Computed values

| Crystal | Space group | Theory | Result |
|---|---|---|---|
| cubic PtNiSi | F-43m, No. 216 | revPBE | D(E) averaged from about 0.2 eV below to about 0.2 eV above EF 0.635 states/eV per atom; ⟨vF⟩ 6.437 10⁵ m/s |
| cubic LiCaGa2 | F-43m, No. 216 | PET-MAD-S 1.6 (machine-learned potential) | c11 64.84 GPa; c12 39.49 GPa; c44 -5.74 GPa |